Calculations on substitutional Ge on the Al site adjacent to a native N interstitial (Ge_Al–Nᵢ) in wurtzite aluminum nitride (space group P6₃mc) (charge -1, spin 1/2, about Cs symmetry, nucleus: N with 3 Al at 1.83 to 1.91 Å and 1 Ge at 2.03 Å, 2.03 Å from the atom with the most spin) with r²SCAN on HSE06 geometries (remark: this charge is never the stable one) yield a quadrupole coupling eQVzz/h of ¹⁴N of 1.66 MHz and a net spin on the atom (in its Voronoi cell) of 0.146 electrons.